Crystal & Space group & Theory & Remark & Result \\
\hline
B2 TiCu & - & SevenNet-l3i5 (machine-learned potential) & without LO-TO splitting & highest zone-center phonon 167 cm⁻¹ \\
Mn3Al4 & Immm & PBEsol+DMFT & - & largest lasting moment of a d shell in the paramagnet 2.342 μB; largest instantaneous moment of a d shell 2.863 μB \\
AgV3 & No. 221 & WC & - & density of states within about 0.2 eV of the Fermi level 1.686 states/eV per atom; mean Fermi velocity 2.360 10⁵ m/s \\
ZnAg2SiSSe3 & No. 8 & PBEsol & - & calculated smallest direct gap 0.710 eV \\